DFT results

Formula & Space group & Method & Result \\
\hline
Ga3In2Ba3 & #194 & DFT (r2SCAN) & interband ε2 at 0.5 eV 30; interband ε2 at 0.75 eV 19; interband ε2 at 1 eV 20; interband ε2 at 1.25 eV 28; interband ε2 at 1.5 eV 22; interband ε2 at 2 eV 21 \\
Na3SF & #62 & DFT (r2SCAN) & nearest-neighbour Na–F distance 2.24 Å; nearest-neighbour Na–S distance 2.77 Å \\
PdBa3As4 & #71 & r2SCAN+rVV10 & Re εr at 633 nm wavelength 9.3; ε2 at 633 nm 8.6 \\
Ga3Mn4Ti2C3 & #15 & DFT (r2SCAN) & plasma energy ħω_p 2.74 eV; root-mean-square Fermi velocity 2.74 ×10⁵ m/s; resistivity–mean free path product (ρλ) 19.9 ×10⁻¹⁶ Ω m²; minimum plasma energy ħω_p 1.81 eV; maximum Drude plasma frequency 3.12 eV; ρλ along the most favorable axis 16.2 ×10⁻¹⁶ Ω m² \\
CsK2Ag3P2 & R-3m & r2SCAN+SOC & r2SCAN+SOC band gap 1.23 eV \\
Al5Pd2Mg & #71 & DFT (r2SCAN) & interband ε2 at 0.5 eV 56; interband ε2 at 0.75 eV 53; interband ε2 at 1 eV 44; interband ε2 at 1.25 eV 37; interband ε2 at 1.5 eV 26; interband ε2 at 2 eV 19 \\
Sn2AuCuSc2 & #6 & DFT (r2SCAN) & electronic density of states N(EF) with SO coupling 0.10 per eV per atom \\
InPt3B & #166 & DFT (r2SCAN) & average volume per atom 16.0 A^3/atom \\
PrLa2K3S6 & #12 & r2SCAN+rVV10 & nearest-neighbour Pr–S distance 2.88 Å; nearest-neighbour La–S distance 2.90 Å; nearest-neighbour K–S distance 3.21 Å \\
In3PtK3O8 & #166 & DFT (r2SCAN) & me* (∥ ab) 0.74 mₑ; electron effective mass along c 1.7 mₑ \\
Al4Ag4Ca3 & #217 & DFT (r2SCAN) & lightness (L*) 84; a* value -3; b* 4; C*ab 5 \\
LiNbFeGe & F-43m & hybrid DFT (HSE06) & calculated bandgap energy 1.24 eV \\